DFT results

N on O's site next to a vacancy of O in HfO2 [Pca21] (charge 0, spin 1/2, on the O site with 3 Hf at a mean 2.10 Å and the O site with 4 Hf at a mean 2.18 Å, about C1 symmetry, nucleus: O with 4 Hf at 2.13 to 2.29 Å, 2.13 Å from the atom with the most spin) was studied in HSE06 (remark: the electron may be partly the host's own), where its isotropic ¹⁷O hyperfine constant A_iso equals -14.1 MHz, its electron–nuclear dipolar coupling constant T for ¹⁷O (A∥ = A_iso + 2T) equals -2.07 MHz, its eQV_zz/h at the ¹⁷O nucleus equals -1.17 MHz, its η equals 0.76, its site spin magnetisation (Voronoi-cell integration) equals 0.014 electrons and its s-projected spin magnetization within the atom's PAW sphere equals 0.002 electrons.

the reaction MoO2(acac)2* → MoO(acac)2* + O* on Mo(321) (acac: acetylacetonate) was studied in rev-vdW-DF2 (remark: the barrier may be far too high, as the path may not begin at the reactant's lowest pose), where its molybdenum-oxygen distance in the activated complex (bond being broken) equals 2.25 Å, its transition-state imaginary-mode wavenumber with immobile slab atoms, sign dropped equals 86 cm⁻¹, its transition-state net Bader charge of the adsorbate equals -2.81 e and its ZPE correction to E_a,fwd equals -0.02 eV.